Relaxed structures from a DFT study of C on Si's site at the C core of the basal 90° Shockley partial in SiC (P63mc)

They can include metastable forms and reference structures, such as a clean host or a free molecule. Learned potentials proposed many of the starting structures, and made any amorphous part.

The defect in the dipole's cell (C449Si447, charge -2), relaxed in r2SCAN:
896
Lattice="19.5527 -20.1928 -1.5565 17.7566 20.1928 1.5522 0 0 12.3107" pbc="T T T"
C 10.739 -3 -0.187
C 8.902 -5.49 -0.068
Si 10.659 -4.857 -0.056
C 17.579 -17.965 -0.015
Si 19.371 -17.34 -0.007
C 19.457 -15.447 -0.011
Si 15.944 -14.795 -0.01
Si 21.245 -14.827 -0.013
C 15.975 -12.902 -0.011
C 21.289 -12.92 -0.012
Si 14.211 -12.275 -0.011
Si 19.517 -12.288 -0.012
Si 24.856 -12.311 -0.019
C 14.205 -10.399 -0.013
C 19.521 -10.393 -0.011
C 24.866 -10.397 -0.014
Si 12.431 -9.789 -0.013
Si 17.742 -9.764 -0.011
Si 23.084 -9.755 -0.013
Si 28.432 -9.763 -0.016
C 12.409 -7.915 -0.019
C 17.716 -7.87 -0.011
C 23.074 -7.843 -0.01
C 28.441 -7.833 -0.009
Si 8.889 -7.344 -0.037
Si 14.163 -7.27 -0.018
Si 19.486 -7.239 -0.009
Si 24.856 -7.198 -0.009
Si 30.233 -7.207 -0.017
C 14.113 -5.386 -0.019
C 19.43 -5.348 -0.008
C 24.827 -5.285 -0.003
C 30.261 -5.291 -0.021
Si 5.412 -4.809 -0.021
Si 15.86 -4.743 -0.012
Si 21.197 -4.705 -0.009
Si 32.081 -4.69 -0.012
Si 26.618 -4.618 0.03
C 5.497 -2.925 -0.017
C 15.732 -2.855 -0.018
C 21.08 -2.809 -0.011
C 32.164 -2.786 -0.016
Si 3.795 -2.234 0.012
Si 13.933 -2.245 -0.014
Si 19.258 -2.196 -0.007
Si 24.641 -2.114 0.013
Si 30.375 -2.108 -0.029
C 13.788 -0.365 0.027
C 19.052 -0.311 -0.002
C 36.014 -0.306 -0.006
C 26.563 -2.686 0.09
C 4.058 -0.345 0.07
Si 5.938 0.248 0.124
Si 11.989 0.171 0.05
Si 27.168 0.537 0.37
Si 9.416 0.186 1.184
C 8.113 -3.025 1.344
Si 25.078 0.533 1.404
C 8.965 2.08 1.402
C 20.232 -17.98 1.532
C 22.122 -15.466 1.529
C 16.808 -15.43 1.527
Si 23.922 -14.851 1.522
Si 18.587 -14.812 1.526
C 13.329 -12.88 1.528
C 18.628 -12.911 1.527
C 23.959 -12.938 1.521
Si 16.861 -12.281 1.527
Si 22.183 -12.296 1.526
C 11.549 -10.408 1.526
C 16.859 -10.394 1.527
C 22.191 -10.392 1.526
C 27.54 -10.411 1.522
Si 9.775 -9.804 1.523
Si 15.084 -9.771 1.525
Si 20.408 -9.76 1.528
Si 25.76 -9.756 1.525
C 9.764 -7.938 1.51
C 15.056 -7.885 1.521
C 20.388 -7.859 1.529
C 25.76 -7.832 1.529
Si 11.525 -7.311 1.519
Si 16.819 -7.252 1.527
Si 22.165 -7.225 1.529
Si 27.548 -7.188 1.534
C 6.265 -5.452 1.514
C 11.501 -5.442 1.515
C 16.762 -5.366 1.527
C 22.115 -5.329 1.531
C 27.555 -5.269 1.546
Si 8.041 -4.873 1.453
Si 13.238 -4.777 1.528
Si 18.518 -4.724 1.529
Si 23.891 -4.674 1.533
Si 29.384 -4.657 1.532
C 2.894 -2.871 1.542
C 13.166 -2.892 1.544
C 18.396 -2.831 1.528
C 23.772 -2.78 1.536
C 29.453 -2.761 1.533
Si 6.397 -2.357 1.516
Si 11.402 -2.311 1.481
Si 16.587 -2.216 1.532
Si 21.935 -2.173 1.532
Si 33.119 -2.174 1.527
C 1.346 -0.317 1.55
C 21.688 -0.291 1.531
C 33.364 -0.284 1.501
Si 19.89 0.329 1.54
Si 35.162 0.338 1.522
Si 29.928 0.397 1.525
C 3.354 2.193 1.55
C 14.376 2.174 1.547
C 19.72 2.222 1.542
Si 10.747 2.737 1.505
Si 5.178 2.795 1.54
Si 16.147 2.82 1.544
Si 21.465 2.865 1.54
Si 31.858 2.892 1.54
C 10.689 4.645 1.524
C 5.25 4.697 1.535
C 16.065 4.71 1.542
C 21.395 4.751 1.545
C 31.924 4.781 1.543
Si 7.056 5.305 1.509
Si 12.465 5.306 1.536
Si 17.835 5.354 1.543
Si 28.428 5.456 1.547
C 7.082 7.228 1.526
C 12.445 7.22 1.54
C 17.798 7.249 1.543
C 23.119 7.285 1.547
C 28.428 7.323 1.543
Si 10.655 7.849 1.537
Si 16.011 7.866 1.543
Si 21.343 7.888 1.545
Si 26.654 7.915 1.549
C 10.658 9.769 1.541
C 16.007 9.762 1.544
C 21.33 9.766 1.543
C 26.645 9.777 1.539
Si 14.228 10.4 1.543
Si 19.559 10.396 1.543
Si 24.871 10.387 1.54
C 14.252 12.306 1.546
C 19.574 12.287 1.544
C 24.871 12.256 1.534
Si 16.04 12.929 1.546
Si 21.349 12.9 1.542
C 16.098 14.821 1.549
C 21.393 14.781 1.543
Si 17.893 15.45 1.549
Si 27.659 -2.091 1.607
C 11.159 -0.433 1.589
C 16.387 -0.331 1.556
Si 3.155 0.306 1.569
Si 14.567 0.284 1.583
C 30.083 2.289 1.557
C 24.908 2.386 1.551
Si 26.662 2.99 1.602
C 26.665 4.847 1.573
Si 23.147 5.404 1.551
C 18.008 17.344 1.555
Si 16.259 17.996 1.552
C 28.155 -0.239 1.736
C 6.755 -0.523 1.758
C 8.286 -0.528 2.468
Si 8.82 -2.353 2.902
Si 8.883 -7.338 3.045
C 8.88 -5.479 3.02
Si 10.617 -4.827 3.044
C 10.582 -2.937 3.033
Si 24.68 -2.118 3.045
C 30.82 -0.25 3.014
C 24.405 -0.236 3.002
Si 32.564 0.362 3.05
Si 7.94 2.714 2.968
C 7.956 4.637 3.023
C 17.575 -17.965 3.065
Si 19.365 -17.343 3.066
C 19.455 -15.447 3.067
Si 15.952 -14.785 3.066
Si 21.244 -14.823 3.067
C 15.98 -12.895 3.067
C 21.288 -12.918 3.064
Si 14.212 -12.275 3.068
Si 19.516 -12.288 3.066
Si 24.858 -12.313 3.058
C 14.206 -10.399 3.066
C 19.52 -10.392 3.067
C 24.867 -10.399 3.064
Si 12.432 -9.789 3.063
Si 17.741 -9.764 3.066
Si 23.084 -9.756 3.066
Si 28.432 -9.762 3.064
C 12.412 -7.916 3.056
C 17.714 -7.87 3.066
C 23.073 -7.844 3.068
C 28.441 -7.833 3.073
Si 14.169 -7.278 3.062
Si 19.484 -7.239 3.067
Si 24.856 -7.199 3.069
Si 30.233 -7.208 3.074
C 14.127 -5.402 3.063
C 19.428 -5.349 3.069
C 24.828 -5.289 3.069
C 30.263 -5.292 3.083
Si 5.417 -4.815 3.064
Si 15.868 -4.743 3.07
Si 21.194 -4.706 3.069
Si 32.087 -4.698 3.074
Si 26.62 -4.621 3.075
C 5.515 -2.94 3.067
C 15.764 -2.851 3.077
C 21.072 -2.814 3.069
C 32.183 -2.805 3.078
C 26.57 -2.689 3.079
Si 3.798 -2.246 3.078
Si 13.975 -2.244 3.086
Si 19.253 -2.198 3.071
Si 30.413 -2.112 3.07
C 3.978 -0.352 3.109
C 13.698 -0.366 3.14
C 19.041 -0.314 3.072
C 36.002 -0.303 3.074
Si 5.767 0.242 3.143
Si 0.506 0.325 3.094
Si 17.242 0.31 3.084
Si 22.551 0.36 3.05
C 6.067 2.13 3.065
C 11.658 2.112 3.08
C 17.065 2.204 3.081
C 22.35 2.248 3.081
C 32.71 2.255 3.075
C 27.524 2.376 3.148
Si 2.484 2.828 3.09
Si 13.447 2.778 3.087
Si 18.82 2.843 3.078
Si 24.069 2.93 3.101
Si 34.489 2.872 3.077
Si 29.277 2.995 3.091
C 13.375 4.677 3.079
C 18.739 4.731 3.081
C 24.03 4.802 3.1
C 29.301 4.851 3.082
Si 9.758 5.268 3.061
Si 15.154 5.332 3.082
Si 20.499 5.373 3.082
Si 25.784 5.443 3.107
Si 31.075 5.436 3.082
C 9.762 7.201 3.074
C 15.122 7.236 3.082
C 20.463 7.263 3.083
C 25.771 7.312 3.091
Si 7.98 7.859 3.069
Si 13.332 7.856 3.081
Si 18.683 7.878 3.082
Si 23.996 7.904 3.086
Si 29.314 7.919 3.083
C 13.332 9.763 3.083
C 18.673 9.765 3.082
C 23.985 9.772 3.079
Si 11.552 10.416 3.081
Si 16.898 10.398 3.082
Si 22.213 10.392 3.081
C 11.569 12.34 3.085
C 16.92 12.296 3.084
C 22.221 12.272 3.08
Si 13.366 12.949 3.083
Si 18.701 12.919 3.084
Si 23.995 12.872 3.073
C 13.413 14.848 3.085
C 18.757 14.807 3.087
Si 20.542 15.429 3.085
Si 15.223 15.466 3.087
C 15.331 17.362 3.089
Si 18.915 17.983 3.095
Si 11.821 0.213 3.183
Si 27.877 0.563 3.443
Si 8.342 0.215 4.293
C 8.072 -3.005 4.5
Si 29.968 0.538 4.471
C 8.796 2.079 4.5
C 20.23 -17.977 4.606
Si 22.039 -17.357 4.612
C 22.121 -15.462 4.603
C 16.807 -15.434 4.606
Si 23.919 -14.854 4.595
Si 18.588 -14.809 4.607
C 13.326 -12.887 4.607
C 18.628 -12.91 4.606
C 23.959 -12.938 4.597
Si 16.861 -12.28 4.607
Si 22.182 -12.296 4.602
C 11.551 -10.406 4.603
C 16.859 -10.393 4.606
C 22.191 -10.392 4.604
C 27.539 -10.411 4.599
Si 9.775 -9.806 4.599
Si 15.084 -9.771 4.605
Si 20.408 -9.76 4.606
Si 25.76 -9.754 4.602
C 9.764 -7.942 4.584
C 15.057 -7.886 4.604
C 20.388 -7.857 4.607
C 25.76 -7.83 4.607
Si 11.526 -7.316 4.59
Si 16.819 -7.253 4.606
Si 22.167 -7.221 4.607
Si 27.544 -7.18 4.612
C 6.262 -5.461 4.598
C 11.503 -5.451 4.583
C 16.765 -5.367 4.609
C 22.12 -5.323 4.608
C 27.534 -5.246 4.624
Si 8.026 -4.865 4.558
Si 13.245 -4.795 4.604
Si 18.521 -4.724 4.61
Si 23.9 -4.668 4.607
Si 29.34 -4.608 4.609
C 2.905 -2.866 4.622
C 13.181 -2.917 4.614
C 18.405 -2.832 4.613
C 23.804 -2.765 4.599
C 29.338 -2.635 4.605
Si 11.418 -2.366 4.63
Si 6.389 -2.295 4.609
Si 16.606 -2.215 4.618
Si 21.943 -2.172 4.603
Si 33.129 -2.173 4.608
C 1.364 -0.319 4.641
C 16.402 -0.33 4.624
C 21.688 -0.292 4.58
C 33.361 -0.283 4.606
Si 14.593 0.287 4.639
Si 19.887 0.327 4.602
Si 35.161 0.34 4.618
Si 25.115 0.389 4.601
C 3.367 2.188 4.633
C 14.393 2.18 4.621
C 19.715 2.22 4.616
C 24.954 2.287 4.632
C 30.141 2.389 4.619
Si 10.678 2.68 4.594
Si 5.2 2.783 4.63
Si 16.156 2.823 4.621
Si 21.459 2.865 4.617
Si 31.894 2.936 4.618
C 10.655 4.615 4.609
C 5.258 4.687 4.614
C 16.071 4.713 4.619
C 21.392 4.752 4.621
C 26.663 4.835 4.649
C 31.941 4.81 4.619
Si 7.063 5.289 4.585
Si 12.45 5.292 4.616
Si 17.838 5.356 4.62
Si 23.141 5.416 4.627
Si 28.429 5.447 4.631
C 7.085 7.22 4.604
C 12.438 7.212 4.618
C 17.8 7.251 4.621
C 23.115 7.292 4.624
C 28.428 7.318 4.624
Si 10.653 7.849 4.614
Si 16.013 7.869 4.62
Si 21.34 7.891 4.622
Si 26.655 7.915 4.626
C 10.657 9.769 4.618
C 16.007 9.763 4.621
C 21.329 9.768 4.62
C 26.645 9.777 4.616
Si 14.229 10.402 4.621
Si 19.558 10.397 4.621
Si 24.87 10.386 4.617
C 14.252 12.309 4.623
C 19.574 12.286 4.622
C 24.868 12.256 4.612
Si 16.041 12.93 4.623
Si 21.349 12.9 4.62
C 16.098 14.823 4.626
C 21.395 14.779 4.621
Si 17.895 15.452 4.627
C 18.009 17.348 4.633
Si 16.256 17.997 4.63
Si 27.38 -2.064 4.673
C 6.598 -0.402 4.686
Si 3.181 0.3 4.665
Si 26.668 2.972 4.674
C 11.026 -0.539 4.833
C 26.89 -0.232 4.798
C 9.486 -0.554 5.514
Si 8.984 -2.381 5.981
C 17.579 -17.965 6.14
Si 19.371 -17.34 6.148
C 19.457 -15.447 6.144
Si 15.944 -14.795 6.145
Si 21.245 -14.827 6.142
C 15.974 -12.901 6.144
C 21.289 -12.92 6.143
Si 14.21 -12.273 6.144
Si 19.517 -12.288 6.144
Si 24.856 -12.311 6.136
C 14.204 -10.396 6.144
C 19.52 -10.393 6.144
C 24.866 -10.397 6.141
Si 12.429 -9.785 6.143
Si 17.742 -9.763 6.145
Si 23.083 -9.755 6.143
Si 28.432 -9.763 6.139
C 12.407 -7.908 6.139
C 17.715 -7.869 6.146
C 23.073 -7.843 6.145
C 28.441 -7.833 6.146
Si 8.884 -7.35 6.122
Si 14.167 -7.277 6.145
Si 19.485 -7.238 6.147
Si 24.856 -7.197 6.146
Si 30.233 -7.207 6.139
C 8.891 -5.501 6.096
C 14.124 -5.401 6.149
C 19.429 -5.348 6.15
C 30.261 -5.291 6.135
Si 10.644 -4.881 6.144
Si 5.417 -4.809 6.136
Si 21.196 -4.705 6.147
Si 32.081 -4.69 6.144
C 5.512 -2.924 6.145
C 21.077 -2.81 6.147
C 32.164 -2.786 6.139
Si 30.375 -2.108 6.126
C 24.229 -0.26 6.104
C 36.014 -0.306 6.149
C 30.641 -0.217 6.079
Si 22.486 0.351 6.129
Si 32.499 0.373 6.126
C 11.685 2.116 6.14
Si 7.948 2.719 6.088
C 7.958 4.642 6.125
Si 9.759 5.277 6.145
Si 7.98 7.859 6.146
C 24.827 -5.285 6.152
Si 15.869 -4.744 6.151
Si 26.618 -4.618 6.185
C 10.66 -3.051 6.176
C 15.767 -2.855 6.159
C 26.563 -2.686 6.245
Si 3.804 -2.235 6.169
Si 13.984 -2.25 6.16
Si 19.255 -2.197 6.154
Si 24.64 -2.114 6.168
C 13.784 -0.365 6.181
C 4.06 -0.346 6.227
C 19.051 -0.312 6.154
Si 11.99 0.224 6.224
Si 0.5 0.326 6.165
Si 17.238 0.309 6.167
C 6.101 2.139 6.182
C 17.062 2.202 6.163
C 22.341 2.248 6.152
C 32.698 2.256 6.154
C 27.514 2.355 6.226
Si 13.46 2.792 6.153
Si 18.82 2.84 6.159
Si 24.063 2.934 6.154
Si 29.272 2.948 6.175
Si 34.481 2.865 6.155
C 13.381 4.685 6.155
C 18.739 4.729 6.16
C 24.028 4.804 6.159
C 29.294 4.821 6.168
Si 15.157 5.335 6.156
Si 20.5 5.372 6.161
Si 25.785 5.443 6.181
Si 31.066 5.422 6.159
C 9.763 7.206 6.152
C 15.124 7.238 6.158
C 20.463 7.262 6.161
C 25.771 7.311 6.167
Si 13.333 7.856 6.156
Si 18.683 7.878 6.161
Si 23.996 7.904 6.163
Si 29.315 7.921 6.16
C 13.333 9.762 6.158
C 18.673 9.765 6.16
C 23.985 9.771 6.157
Si 11.554 10.411 6.158
Si 16.898 10.398 6.161
Si 22.213 10.391 6.159
C 11.574 12.329 6.162
C 16.921 12.296 6.162
C 22.219 12.271 6.158
Si 13.369 12.947 6.164
Si 18.702 12.919 6.161
Si 23.993 12.868 6.153
C 13.419 14.845 6.167
C 18.759 14.808 6.164
Si 20.546 15.432 6.163
Si 15.226 15.466 6.166
C 15.337 17.362 6.169
Si 18.922 17.982 6.175
Si 5.937 0.246 6.28
Si 27.168 0.537 6.525
Si 9.407 0.206 7.358
C 8.115 -3.02 7.549
Si 8.042 -4.871 7.621
Si 25.078 0.533 7.559
C 8.964 2.093 7.566
C 20.232 -17.98 7.687
C 22.121 -15.466 7.684
C 16.808 -15.43 7.682
Si 23.922 -14.85 7.677
Si 18.587 -14.812 7.681
C 13.329 -12.881 7.684
C 18.628 -12.911 7.683
C 23.959 -12.938 7.677
Si 16.861 -12.281 7.682
Si 22.183 -12.295 7.681
C 11.55 -10.408 7.681
C 16.859 -10.394 7.682
C 22.191 -10.392 7.682
C 27.54 -10.411 7.678
Si 9.775 -9.805 7.68
Si 15.084 -9.772 7.684
Si 20.408 -9.76 7.683
Si 25.759 -9.755 7.68
C 9.765 -7.939 7.668
C 15.056 -7.884 7.685
C 20.388 -7.859 7.685
C 25.76 -7.832 7.684
Si 11.526 -7.313 7.687
Si 16.819 -7.252 7.686
Si 22.165 -7.225 7.684
Si 27.548 -7.188 7.69
C 6.266 -5.451 7.673
C 11.503 -5.446 7.698
C 16.762 -5.365 7.692
C 22.115 -5.329 7.687
C 27.555 -5.269 7.702
Si 13.238 -4.777 7.687
Si 18.518 -4.724 7.69
Si 23.891 -4.674 7.689
Si 29.384 -4.657 7.688
C 2.895 -2.871 7.696
C 13.166 -2.89 7.697
C 18.394 -2.831 7.697
C 23.772 -2.78 7.691
C 29.453 -2.761 7.688
Si 6.398 -2.356 7.695
Si 11.403 -2.304 7.738
Si 16.585 -2.216 7.709
Si 21.935 -2.173 7.689
Si 33.119 -2.173 7.682
C 11.157 -0.426 7.744
C 1.347 -0.317 7.706
C 16.387 -0.331 7.715
C 21.688 -0.291 7.686
C 33.364 -0.284 7.656
Si 3.156 0.306 7.726
Si 14.569 0.284 7.737
Si 19.89 0.329 7.696
Si 35.162 0.338 7.677
Si 29.928 0.397 7.68
C 3.354 2.193 7.705
C 14.377 2.176 7.705
C 19.72 2.222 7.697
C 30.083 2.289 7.712
C 24.908 2.386 7.706
Si 10.748 2.744 7.675
Si 5.178 2.795 7.696
Si 16.148 2.82 7.701
Si 21.466 2.865 7.695
Si 31.858 2.892 7.696
C 5.25 4.697 7.691
C 10.689 4.651 7.687
C 16.065 4.711 7.698
C 21.395 4.751 7.7
C 26.665 4.847 7.728
C 31.924 4.781 7.698
Si 7.056 5.306 7.665
Si 12.466 5.309 7.694
Si 17.836 5.354 7.698
Si 23.147 5.404 7.706
Si 28.428 5.456 7.702
C 7.082 7.228 7.682
C 12.445 7.222 7.696
C 17.798 7.25 7.699
C 23.119 7.284 7.703
C 28.428 7.323 7.698
Si 10.655 7.85 7.693
Si 16.012 7.867 7.699
Si 21.343 7.888 7.7
Si 26.654 7.916 7.704
C 10.658 9.769 7.697
C 16.007 9.762 7.699
C 21.33 9.766 7.698
C 26.645 9.778 7.694
Si 14.228 10.4 7.699
Si 19.559 10.397 7.699
Si 24.869 10.385 7.696
C 14.252 12.306 7.701
C 19.575 12.287 7.7
C 24.867 12.252 7.691
Si 16.041 12.929 7.701
Si 21.351 12.901 7.698
C 16.099 14.822 7.704
C 21.396 14.782 7.699
Si 17.894 15.45 7.704
C 18.01 17.344 7.71
Si 16.26 17.995 7.707
Si 27.659 -2.091 7.762
Si 26.662 2.99 7.757
C 6.757 -0.521 7.918
C 28.155 -0.239 7.891
C 8.286 -0.521 8.633
Si 8.85 -2.337 9.107
Si 7.938 2.717 9.127
C 17.575 -17.965 9.22
Si 19.365 -17.343 9.221
C 19.455 -15.447 9.222
Si 15.953 -14.786 9.221
Si 21.244 -14.823 9.222
C 15.981 -12.897 9.223
C 21.288 -12.918 9.22
Si 14.213 -12.278 9.224
Si 19.516 -12.288 9.222
Si 24.858 -12.313 9.213
C 14.207 -10.402 9.222
C 19.52 -10.393 9.222
C 24.867 -10.398 9.219
Si 12.434 -9.795 9.219
Si 17.742 -9.765 9.222
Si 23.084 -9.756 9.221
Si 28.432 -9.762 9.219
C 12.416 -7.926 9.214
C 17.716 -7.871 9.223
C 23.074 -7.844 9.223
C 28.441 -7.833 9.228
Si 8.889 -7.331 9.202
Si 14.165 -7.271 9.224
Si 19.485 -7.24 9.224
Si 24.856 -7.199 9.224
Si 30.233 -7.207 9.23
C 8.89 -5.468 9.181
C 14.116 -5.387 9.231
C 19.429 -5.35 9.227
C 24.829 -5.289 9.225
C 30.263 -5.292 9.239
Si 5.413 -4.815 9.221
Si 10.63 -4.8 9.24
Si 15.859 -4.741 9.233
Si 21.195 -4.706 9.226
Si 32.087 -4.698 9.229
Si 26.62 -4.621 9.231
C 5.501 -2.939 9.23
C 21.074 -2.814 9.227
C 32.183 -2.805 9.233
C 26.57 -2.689 9.234
Si 3.79 -2.244 9.236
Si 19.256 -2.197 9.232
Si 24.681 -2.118 9.2
Si 30.413 -2.112 9.225
C 19.042 -0.313 9.229
C 30.82 -0.251 9.169
C 36.001 -0.303 9.229
C 24.406 -0.235 9.157
Si 0.506 0.325 9.249
Si 17.244 0.313 9.241
Si 22.552 0.36 9.205
Si 32.564 0.362 9.205
C 6.067 2.133 9.222
C 17.066 2.206 9.237
C 22.35 2.248 9.236
C 32.71 2.255 9.23
Si 2.484 2.828 9.245
Si 13.443 2.768 9.246
Si 18.821 2.844 9.234
Si 34.489 2.872 9.232
Si 29.277 2.995 9.246
C 7.955 4.639 9.181
C 13.372 4.67 9.235
C 18.74 4.731 9.236
C 29.301 4.851 9.237
Si 9.757 5.271 9.219
Si 15.152 5.329 9.237
Si 20.5 5.374 9.238
Si 31.075 5.436 9.237
C 9.761 7.203 9.23
C 15.121 7.234 9.237
C 20.463 7.263 9.238
C 25.771 7.312 9.246
Si 7.979 7.86 9.225
Si 13.332 7.856 9.237
Si 18.683 7.878 9.237
Si 23.996 7.904 9.242
Si 29.314 7.919 9.237
C 13.332 9.763 9.238
C 18.673 9.765 9.237
C 23.985 9.772 9.236
Si 11.552 10.416 9.237
Si 16.898 10.398 9.238
Si 22.214 10.392 9.237
C 11.569 12.34 9.24
C 16.92 12.296 9.24
C 22.221 12.272 9.236
Si 13.366 12.949 9.239
Si 18.701 12.919 9.239
Si 23.995 12.873 9.23
C 13.413 14.848 9.24
C 18.757 14.807 9.242
Si 20.542 15.43 9.24
Si 15.223 15.466 9.242
C 15.331 17.362 9.243
Si 18.915 17.983 9.249
C 15.725 -2.851 9.255
Si 13.918 -2.238 9.262
C 3.981 -0.351 9.267
C 13.704 -0.363 9.291
Si 5.773 0.244 9.303
Si 11.832 0.166 9.348
C 11.653 2.085 9.252
C 27.524 2.376 9.303
Si 24.069 2.93 9.256
C 24.03 4.803 9.255
Si 25.784 5.443 9.262
C 10.66 -2.876 9.391
Si 27.878 0.563 9.598
Si 8.36 0.208 10.448
Si 29.968 0.537 10.626
C 9.765 -7.946 10.739
Si 11.528 -7.331 10.744
C 11.504 -5.48 10.735
Si 8.02 -4.865 10.711
C 8.049 -3.011 10.651
C 21.689 -0.292 10.736
C 8.793 2.075 10.657
Si 10.672 2.673 10.748
Si 7.062 5.29 10.741
C 20.23 -17.977 10.761
Si 22.038 -17.356 10.767
C 22.121 -15.462 10.758
C 16.807 -15.434 10.761
Si 23.919 -14.853 10.751
Si 18.588 -14.809 10.763
C 13.326 -12.889 10.763
C 18.628 -12.91 10.761
C 23.959 -12.938 10.753
Si 16.861 -12.281 10.762
Si 22.182 -12.296 10.758
C 11.551 -10.409 10.759
C 16.859 -10.394 10.762
C 22.191 -10.393 10.76
C 27.539 -10.411 10.755
Si 9.774 -9.809 10.754
Si 15.084 -9.771 10.76
Si 20.409 -9.76 10.761
Si 25.76 -9.754 10.758
C 15.057 -7.885 10.759
C 20.39 -7.858 10.762
C 25.76 -7.83 10.763
Si 16.82 -7.253 10.761
Si 22.168 -7.221 10.762
Si 27.544 -7.18 10.767
C 6.259 -5.462 10.753
C 16.764 -5.368 10.765
C 22.121 -5.323 10.764
C 27.534 -5.246 10.78
Si 13.201 -4.76 10.76
Si 18.52 -4.724 10.765
Si 23.901 -4.668 10.762
Si 29.34 -4.608 10.764
C 2.896 -2.866 10.777
C 12.964 -2.844 10.775
C 18.399 -2.831 10.769
C 23.806 -2.765 10.755
C 29.338 -2.635 10.761
C 11.401 -2.371 10.81
Si 6.379 -2.293 10.765
Si 16.596 -2.213 10.773
Si 21.946 -2.171 10.759
Si 33.128 -2.173 10.764
Si 27.38 -2.064 10.828
C 6.609 -0.401 10.847
C 1.363 -0.318 10.796
C 16.403 -0.328 10.779
C 33.361 -0.283 10.761
Si 3.18 0.301 10.82
Si 14.596 0.285 10.794
Si 19.889 0.328 10.758
Si 35.161 0.34 10.773
Si 25.115 0.389 10.756
C 3.366 2.19 10.789
C 14.397 2.175 10.776
C 19.716 2.221 10.772
C 24.954 2.287 10.787
C 30.141 2.389 10.774
Si 5.199 2.784 10.786
Si 16.157 2.823 10.776
Si 21.46 2.866 10.772
Si 31.894 2.936 10.773
Si 26.668 2.972 10.829
C 10.653 4.61 10.764
C 5.257 4.688 10.77
C 16.07 4.712 10.774
C 21.392 4.752 10.776
C 26.663 4.834 10.804
C 31.941 4.809 10.774
Si 12.447 5.287 10.771
Si 17.838 5.355 10.775
Si 23.141 5.416 10.782
Si 28.429 5.447 10.787
C 7.084 7.22 10.76
C 12.437 7.209 10.773
C 17.799 7.251 10.776
C 23.116 7.292 10.78
C 28.428 7.317 10.779
Si 10.653 7.849 10.77
Si 16.012 7.866 10.776
Si 21.34 7.891 10.777
Si 26.654 7.914 10.782
C 10.658 9.769 10.774
C 16.007 9.762 10.776
C 21.329 9.768 10.775
C 26.645 9.775 10.771
Si 14.229 10.402 10.776
Si 19.558 10.397 10.777
Si 24.872 10.388 10.772
C 14.252 12.309 10.778
C 19.573 12.286 10.777
C 24.872 12.26 10.768
Si 16.041 12.93 10.779
Si 21.348 12.9 10.775
C 16.098 14.823 10.781
C 21.392 14.779 10.777
Si 17.894 15.452 10.781
C 18.007 17.349 10.787
Si 16.255 17.997 10.784
C 11.08 -0.749 10.98
C 26.89 -0.232 10.953
C 9.537 -0.6 11.621
Si 9.009 -2.392 12.084
C 30.641 -0.217 12.234
Si 7.946 2.716 12.242
C 24.23 -0.26 12.259
Si 0.499 0.326 12.32
Si 17.238 0.311 12.321
Si 22.487 0.352 12.285
Si 32.499 0.373 12.282
C 6.098 2.141 12.337
C 11.676 2.077 12.274
C 17.064 2.204 12.317
C 22.341 2.248 12.307
C 32.698 2.255 12.31
Si 13.454 2.776 12.302
Si 18.821 2.841 12.314
Si 24.063 2.934 12.309
Si 29.271 2.947 12.33
Si 34.481 2.865 12.311
C 7.958 4.641 12.28
C 13.376 4.674 12.309
C 18.739 4.729 12.315
C 24.028 4.804 12.314
C 29.294 4.821 12.323
Si 9.758 5.276 12.298
Si 15.154 5.33 12.311
Si 20.5 5.372 12.316
Si 25.785 5.442 12.336
Si 31.066 5.421 12.315
C 9.762 7.205 12.307
C 15.122 7.234 12.314
C 20.463 7.262 12.316
C 25.771 7.311 12.323
Si 7.98 7.859 12.302
Si 13.332 7.854 12.311
Si 18.683 7.877 12.316
Si 23.996 7.905 12.318
Si 29.315 7.919 12.315
C 13.333 9.761 12.313
C 18.673 9.764 12.315
C 23.986 9.773 12.312
Si 11.554 10.411 12.314
Si 16.898 10.398 12.316
Si 22.213 10.391 12.314
C 11.574 12.329 12.318
C 16.92 12.296 12.317
C 22.22 12.27 12.313
Si 13.369 12.947 12.319
Si 18.701 12.919 12.317
Si 23.993 12.868 12.308
C 13.418 14.845 12.322
C 18.756 14.808 12.319
Si 20.542 15.432 12.319
Si 15.226 15.466 12.321
C 15.336 17.362 12.324
Si 18.917 17.982 12.33
C 27.514 2.355 12.381
